Computed values

compound & symmetry & case & method & remark & result \\
\hline
LiBaBO3 & P21/c & Zn substituting for B, 25% Zn & HSE & - & cell length a 6.654 Å; unit-cell parameter b 7.415 Å; unit cell dimension c 7.276 Å; avg. dopant–NN distance (3 neighbors) 1.867 Å; volumetric strain based on volume per atom 4.852 % \\
orthorhombic Mg3SSe2 (100) surface & Immm, No. 71 & 3.8 Å film & HSE & - & average nearest-neighbour interatomic distance 2.419 Å; vertical distance between the film's topmost and bottommost nuclei 2.804 Å; shortest nearest-neighbor distance 2.348 Å \\
rhombohedral Sn2Si5C6Ge & R3m, No. 160 & - & r²SCAN & - & density of states within about 0.4 eV of the Fermi energy 0.084 states/eV per atom \\
Mg5PdCu4 & P4/mmm & - & r2SCAN+SOC & doubtful: it includes the strain energy of another functional's geometry & ΔH_f -0.19 eV/atom \\
ZrFe5Ga7 & C2 & neutral Ga vacancy (next to 4 Fe and 6 Ga), 26-atom cell & GGA-PBEsol & doubtful: it relaxed to a cell whose proportions differ from the given one's by over 8% & density of states within about 0.4 eV of the Fermi energy 0.679 states/eV per atom; spin polarisation of the electronic states near the Fermi level -16.73 %; net spin magnetization integrated over the cell 16.71 Bohr magnetons; max. atomic spin moment m_s 2.106 Bohr magnetons \\
YPt5Al2 & Fmmm & - & r²SCAN & - & density of states within about 0.4 eV of the Fermi energy 0.223 states/eV per atom \\
SrPd4Si & Pmma & neutral Pd vacancy (site 1 of 3), 24-atom cell & GGA-PBEsol & - & density of states within about 0.4 eV of the Fermi energy 0.344 states/eV per atom \\
trigonal NbMn8Ru3 & P3m1, No. 156 & neutral V(Mn) (site 1 of 4), 36-atom cell, from the pure elements & SCAN+rVV10 & doubtful: it includes the strain energy of another functional's geometry & E_f 2.32 eV \\